Simulation summary

| crystal | symmetry | theory | result |
|---|---|---|---|
| InSnCl3 | R3c | r²SCAN+rVV10 | ΔE$_{hull}$ 56 meV per atom; cohesive energy per atom 3.12 eV atom⁻¹; mass density 3.82 g/cm3; spin-orbit-corrected formation energy per atom -1.104 eV atom⁻¹ |
| La$_{2}$MgBi$_{5}$ | Cmmm, #65 | r²SCAN+rVV10 | ħω_p 4.51 eV; rms electron group velocity at E$_{F}$ 6.84 ×10⁵ m/s; resistivity–mean free path product (ρλ) 17.9 ×10⁻¹⁶ Ω m²; min. plasma freq. 3.90 eV; largest principal value of ω$_{p}$ 4.99 eV; electrical resistivity times electron mean free path (ρ·λ) for transport along the best axis 14.4 ×10⁻¹⁶ Ω m² |